| crystal | space group | functional | result |
|---|---|---|---|
| Sc2FeSi2 | C2/m | r²SCAN | elongation of the equilibrium shape 1.16; flatness of the equilibrium shape 1.17; share of the equilibrium shape on its main form of face 23 %; mean surface energy of the equilibrium shape 1.583 J/m²; formation energy of a 5 nm particle -0.511 eV per atom; sphericity of the equilibrium shape 0.92 |
| rhombohedral barium chromate(V) | R-3m, No. 166 | r²SCAN | elongation of the equilibrium shape 1; flatness of the equilibrium shape 1.15; share of the equilibrium shape on its main form of face 35 %; mean surface energy of the equilibrium shape 0.59 J/m²; formation energy of a 5 nm particle -2.653 eV per atom; sphericity of the equilibrium shape 0.95 |
| orthorhombic BaLa2O4 | Pnma, No. 62 | r²SCAN+rVV10 | elongation of the equilibrium shape 1.06; flatness of the equilibrium shape 1.145; share of the equilibrium shape on its main form of face 29 %; mean surface energy of the equilibrium shape 1.01 J/m²; formation energy of a 5 nm particle -3.349 eV per atom; sphericity of the equilibrium shape 0.94 |
| triclinic Pd13S2 | P-1, No. 2 | r²SCAN+rVV10 | elongation of the equilibrium shape 1.05; flatness of the equilibrium shape 1.073; share of the equilibrium shape on its main form of face 16 %; mean surface energy of the equilibrium shape 1.50 J/m²; formation energy of a 5 nm particle 0.078 eV per atom; sphericity of the equilibrium shape 0.95 |
| Hf3V2Ge3 | P63/mcm | r²SCAN+rVV10 | elongation of the equilibrium shape 1.02; flatness of the equilibrium shape 1; share of the equilibrium shape on its main form of face 45 %; mean surface energy of the equilibrium shape 2.22 J/m²; formation energy of a 5 nm particle -0.429 eV per atom; sphericity of the equilibrium shape 0.95 |
| monoclinic Bi3Te2Se2 | C2/m, No. 12 | r²SCAN+rVV10 | elongation of the equilibrium shape 1.08; flatness of the equilibrium shape 1.09; share of the equilibrium shape on its main form of face 21 %; mean surface energy of the equilibrium shape 0.315 J/m²; formation energy of a 5 nm particle -0.189 eV per atom; sphericity of the equilibrium shape 0.94 |
| Rb2SiAs2 | Ibam | r²SCAN+rVV10 | elongation of the equilibrium shape 1.737; flatness of the equilibrium shape 1.11; share of the equilibrium shape on its main form of face 36 %; mean surface energy of the equilibrium shape 0.33 J/m²; formation energy of a 5 nm particle -0.496 eV per atom; sphericity of the equilibrium shape 0.88 |
| tetragonal RhCu2Zn5 | I4/mmm, No. 139 | r²SCAN+rVV10 | elongation of the equilibrium shape 1.02; flatness of the equilibrium shape 1; mean surface energy of the equilibrium shape 1.60 J/m²; formation energy of a 5 nm particle -0.080 eV per atom; sphericity of the equilibrium shape 0.93 |
| Sc3GaO6 | R-3 | r²SCAN+rVV10 | elongation of the equilibrium shape 1; flatness of the equilibrium shape 1; share of the equilibrium shape on its main form of face 35 %; mean surface energy of the equilibrium shape 1.66 J/m²; formation energy of a 5 nm particle -3.313 eV per atom; sphericity of the equilibrium shape 0.936 |
| Nd2BC | C2/m | r²SCAN+D4 | elongation of the equilibrium shape 1.2; flatness of the equilibrium shape 1.62; share of the equilibrium shape on its main form of face 34 %; mean surface energy of the equilibrium shape 0.97 J/m²; formation energy of a 5 nm particle -0.229 eV per atom; sphericity of the equilibrium shape 0.87 |
| tetragonal ZrNbN2 | P4/mmm, No. 123 | r²SCAN | elongation of the equilibrium shape 1.09; flatness of the equilibrium shape 1; mean surface energy of the equilibrium shape 1.41 J/m²; formation energy of a 5 nm particle -1.361 eV per atom; share of the equilibrium shape on {001} 31.5 % |
| hexagonal SrMo6Te6 | P-6, No. 174 | r²SCAN | elongation of the equilibrium shape 3.99; flatness of the equilibrium shape 1; mean surface energy of the equilibrium shape 0.31 J/m²; formation energy of a 5 nm particle -0.469 eV per atom; sphericity of the equilibrium shape 0.78 |
| orthorhombic CeZr6O14 | Pmm2, No. 25 | r²SCAN+rVV10 | elongation of the equilibrium shape 1.03; flatness of the equilibrium shape 1.062; sphericity of the equilibrium shape 0.90 |
| hexagonal BaZnBe2O4 | P-62c, No. 190 | r²SCAN | elongation of the equilibrium shape 1; flatness of the equilibrium shape 1.18; share of the equilibrium shape on its main form of face 56 %; mean surface energy of the equilibrium shape 0.94 J/m²; formation energy of a 5 nm particle -2.486 eV per atom; sphericity of the equilibrium shape 0.93 |
| TiNb3Al2C2 | P3m1 | r²SCAN | elongation of the equilibrium shape 1.11; flatness of the equilibrium shape 1; mean surface energy of the equilibrium shape 2.31 J/m²; formation energy of a 5 nm particle -0.389 eV per atom; sphericity of the equilibrium shape 0.92 |
| tetragonal DyScSb | P4/nmm, No. 129 | r²SCAN+rVV10 | elongation of the equilibrium shape 1; flatness of the equilibrium shape 1.139; mean surface energy of the equilibrium shape 1.21 J/m²; formation energy of a 5 nm particle -0.779 eV per atom; sphericity of the equilibrium shape 0.93 |
| SrCuO2 | Cmcm | r²SCAN | elongation of the equilibrium shape 1.1; flatness of the equilibrium shape 1.003; share of the equilibrium shape on its main form of face 54 %; mean surface energy of the equilibrium shape 0.79 J/m²; formation energy of a 5 nm particle -1.844 eV per atom; sphericity of the equilibrium shape 0.87 |
| hexagonal HfFe3 | P6_3/mmc, No. 194 | r²SCAN | elongation of the equilibrium shape 1; flatness of the equilibrium shape 1.07; mean surface energy of the equilibrium shape 2.47 J/m²; formation energy of a 5 nm particle 0.117 eV per atom |
| RuO2 | P42/mnm | r²SCAN | elongation of the equilibrium shape 1.19; flatness of the equilibrium shape 1; share of the equilibrium shape on its main form of face 55 %; mean surface energy of the equilibrium shape 1.41 J/m²; formation energy of a 5 nm particle -1.069 eV per atom; sphericity of the equilibrium shape 0.89 |
| Ca3Si2P4 | P21/c | r²SCAN | elongation of the equilibrium shape 1.01; flatness of the equilibrium shape 1.272; share of the equilibrium shape on its main form of face 36 %; mean surface energy of the equilibrium shape 0.77 J/m²; formation energy of a 5 nm particle -0.898 eV per atom; sphericity of the equilibrium shape 0.88 |
| orthorhombic MnFe6Ga6 | Immm, No. 71 | r²SCAN | elongation of the equilibrium shape 1.045; flatness of the equilibrium shape 1.01; share of the equilibrium shape on its main form of face 24 %; mean surface energy of the equilibrium shape 1.72 J/m²; formation energy of a 5 nm particle 0.039 eV per atom; sphericity of the equilibrium shape 0.95 |
| orthorhombic trinickel boride | Pnma, No. 62 | r²SCAN | elongation of the equilibrium shape 1.02; flatness of the equilibrium shape 1.07; share of the equilibrium shape on its main form of face 13 %; mean surface energy of the equilibrium shape 2.538 J/m²; formation energy of a 5 nm particle -0.063 eV per atom; sphericity of the equilibrium shape 0.97 |
| tetragonal Ba2AgO2Br2 | I4/mmm, No. 139 | r²SCAN+rVV10 | elongation of the equilibrium shape 1; flatness of the equilibrium shape 2.77; share of the equilibrium shape on its main form of face 57 %; mean surface energy of the equilibrium shape 0.44 J/m²; formation energy of a 5 nm particle -2.015 eV per atom; sphericity of the equilibrium shape 0.77 |
| trigonal TbRh3In2 | P-3m1, No. 164 | r²SCAN | elongation of the equilibrium shape 1; flatness of the equilibrium shape 1.008; share of the equilibrium shape on its main form of face 49 %; mean surface energy of the equilibrium shape 1.31 J/m²; formation energy of a 5 nm particle -0.541 eV per atom; sphericity of the equilibrium shape 0.92 |